DFT results

[DFT (r2SCAN)] In3Ga4P5As2 (space group Cm), neutral antisite Ga on the P sublattice (site 2 of 5), supercell size: 42 atoms: theoretical gap between the highest occupied and lowest unoccupied levels = 0.000 eV
[DD-PBE0] MgAl2O4 (space group Cmcm), Re-for-Mg substitution, 1 in every 6 substituted: theoretical gap between the highest occupied and lowest unoccupied levels = 3.993 eV, net spin magnetization integrated over the cell = 1 μB, largest on-site spin moment = 0.925 μB
[WC] beta-PbO2 (space group P42/mnm), S substituting for O, 1 in 16: theoretical gap between the highest occupied and lowest unoccupied levels = 0.182 eV
[r²SCAN+rVV10] In4GaB2As7 (space group Imm2): theoretical gap between the highest occupied and lowest unoccupied levels = 0.072 eV